Calculated properties

SiH(NMe2)3 adsorbed on Si(100)-(2×1), with one Cl on each dimer atom, non-dissociative adsorption, θ = 0.85 nm⁻² | HSE06-D3//r2SCAN+rVV10 (remark: not checked against measurements; the gap nearly closes, so it's sensitive to the cell and method) | adsorption energy (negative if bound) -0.55 eV
BuPO3H2 adsorbed on hydroxylated monoclinic HfO2(-111), with 2.3 terminal OH and 2.3 bridging OH per nm², non-dissociative adsorption, θ = 0.76 nm⁻² | HSE06-D3//r2SCAN+rVV10 (remark: not checked against measurements; at best metastable, as a reacted form is lower in r2SCAN+rVV10) | adsorption energy (negative if bound) -2.78 eV
HfCl4 adsorbed on Ir(111), with a quarter layer of O in fcc hollows (2×2), coverage 0.98 per nm², intact | rev-vdW-DF2 (remark: not checked against measurements) | adsorption energy (negative if bound) -2.06 eV
SiBr₃CH₃/t-MoSi₂(112) (Si-terminated) | optB88-vdW//rev-vdW-DF2 (remark: the same calculation in rev-vdW-DF2 missed its lab check) | adsorption energy (negative if bound) -0.64 eV | formation energy (against CH4(g), SiH4(g), HBr(g) and H2(g)) -2.97 eV
2,4-dimethyl-1,3-pentadiene adsorbed on α-cristobalite SiO2(101) with 4.9 single silanols per nm², non-dissociative adsorption, θ = 0.61 nm⁻² | r2SCAN+rVV10 (remark: this method missed its lab check) | adsorption energy (negative if bound) -0.73 eV
RuO₄ at the OH-terminated 4H-SiC(0001) surface, one OH per topmost Si, non-dissociative adsorption, θ = 1.02 nm⁻² | rev-vdW-DF2//r2SCAN+rVV10 (remark: not checked against measurements; the gap nearly closes, so it's sensitive to the cell and method; an idealized termination) | adsorption energy (negative if bound) -0.28 eV
SbH3 adsorbed on hydroxylated α-Al2O3(0001), with 15.3 bridging OH per nm², coverage 0.73 per nm², intact | rev-vdW-DF2//r2SCAN+rVV10 (remark: not checked against measurements) | adsorption energy (negative if bound) -0.37 eV
H₂ adsorbate on Al-terminated γ-TiAl (110) | rev-vdW-DF2 (remark: this method missed its lab check) | adsorption energy (negative if bound) -0.05 eV
tricarbonyl(2,3-dimethylbutadiene)ruthenium adsorbed on β-Si3N4(0001) with 6.0 F and 6.0 NH per nm², coverage 0.67 per nm², intact | ωB97M-V//r2SCAN+rVV10 (remark: not checked against measurements) | adsorption energy (negative if bound) -0.66 eV
CF2 adsorbed on TiN(111), with a full layer of O in the places of the next N, and H on one O in three, coverage 1.08 per nm², intact | rev-vdW-DF2 (remark: not checked against measurements; an idealized termination; at best metastable, as a reacted form is lower in r2SCAN+rVV10) | adsorption energy (negative if bound) -0.68 eV
AlH(CH₃)₂ on Al/Rh-terminated RhAl(110) | RPBE//rev-vdW-DF2 (remark: the same calculation in rev-vdW-DF2 missed its lab check; a bond is so stretched that an adsorbate may be little more than its pieces) | adsorption energy (negative if bound) -1.69 eV | formation energy (against Al(s), CH4(g) and H2(g)) 0.12 eV
Ru(tmm)(CO)3 adsorbed on Ru(0001), tmm: trimethylenemethane | r2SCAN+rVV10//rev-vdW-DF2 (remark: the same calculation in rev-vdW-DF2 missed its lab check; some starts fell apart, so it may be short-lived) | adsorption energy (negative if bound) -4.00 eV | formation energy (against Ru(s), CH4(g), H2O(g) and H2(g)) 7.54 eV
clean (111) surface of aluminum with adsorbed N,N-dimethyltrimethylsilylamine, non-dissociative adsorption, θ = 0.91 nm⁻² | vdW-DF2 (remark: the same calculation in r2SCAN+rVV10 missed its lab check) | adsorption energy (negative if bound) -0.47 eV
tBuCOOH adsorbed on hydroxylated anatase TiO2(001), with 4.7 terminal OH per nm², coverage 0.78 per nm², intact | r2SCAN+rVV10 (remark: not checked against measurements; the real surface's reconstruction is left out) | adsorption energy (negative if bound) -1.07 eV
H₂O on clean Ge(100)-p(2×2) with buckled dimers, non-dissociative adsorption, θ = 0.78 nm⁻² | RPA@PBEsol//r2SCAN+rVV10 (remark: this method missed its lab check) | adsorption energy (negative if bound) -0.45 eV
Al(CH3CH(CH2)CH3)2(CH3CH(CH3)O) adsorbed on Al-terminated Al3Ti(110) | RPBE//rev-vdW-DF2 (remark: the same calculation in rev-vdW-DF2 missed its lab check; some starts fell apart, so it may be short-lived) | adsorption energy (negative if bound) -0.31 eV | formation energy (against Al(s), CH4(g), H2O(g) and H2(g)) 8.05 eV